r2SCAN on HSE06 geometries run on h-BN (P63/mmc), C on B's site next to a vacancy of B, at the measured lattice, charge 0, spin 1, about Cs symmetry, nucleus: B with 3 N at 1.40 to 1.46 Å, 1.4 Å from the atom with the most spin (remark: not fully relaxed; in a test radical the isotropic part was over 25% off the all-electron value) finished: isotropic ¹¹B hyperfine coupling constant = -7.32 MHz, A_dip(¹¹B) (A∥ = A_iso + 2A_dip) = 3.33 MHz